Computed values

An O atom (bonded to 2 In, 1 Ga and 1 Zn; 3.27 Å from the defect) at an O vacancy holding one H (charge +1; as H on metal; the missing O was bonded to 1 Ga and 3 Zn; nearest metals Zn at 1.8 Å, Zn at 1.9 Å, Zn at 2.6 Å, Ga at 3.0 Å and In at 3.4 Å) in a-InGaZnO4 was studied in LAK on r²SCAN geometries (remark: such values missed their lab check; a learned potential made the glass), where its quadrupole coupling C_Q of ¹⁷O equals 2.67 MHz.